Formula  Symmetry  Case  Theory  Remark  Result
Ga1 Ru1 Sc2  No. 123  at 1.5 GPa  HSE06 hybrid DFT  -  calculated E<sub>gap</sub> 0.00 eV
Al1 Lu1 O3  No. 161  -  DFT (PBEsol)  without LO-TO splitting  highest-frequency Γ mode without LO–TO splitting 738 cm-1
As2 Pt1 Sr1  No. 10  -  optB88-vdW  -  average DOS within approximately ±0.2 eV of the Fermi level 0.121 states/eV per atom
C1 Hf2 N5 Ti4  No. 156  -  DFT (PBEsol)  without LO-TO splitting  highest-frequency Γ mode without LO–TO splitting 660 cm-1